DFT results

DFT-r2SCAN predicts that a neutral Mg-on-Rh antisite (8-fold site) in BiRh$_6$Mg$_5$ in C2/m (36-atom supercell) has a mean outward shift of the defect site's first shell of neighbours of 0.130 Å and a largest shift of a host atom of 0.167 Å. DFT-r2SCAN gives the neutral Si vacancy (site 2 of 3) in ZnRu$_6$Si$_5$ in C2/m (24-atom supercell) a mean outward shift of the defect site's first shell of neighbours of 0.060 Å and a largest shift of a host atom of 0.092 Å.